a freestanding (011)-oriented Hf0.5Zr0.5O2 thin film 8 cation layers thick, cut from the ferroelectric orthorhombic Pca2_1 phase (Ps along c, interleaved Hf and Zr atomic layers, double-sided HCl adsorption, 1 per side per 37 Å² cell) was studied in r²SCAN+rVV10 (remark: not checked against measurements; includes the effect of the field from its faces' net charge; it may have no barrier to the lower form; only metastable), where its excess stress per face along the cell's 5.25 Å edge (positive if tensile) equals -1.38 N/m, its excess stress per face perpendicular to the cell's 5.25 Å edge (positive if tensile) equals -0.28 N/m and its magnitude of the shear excess stress per face along the cell's 5.25 Å edge equals 0.07 N/m.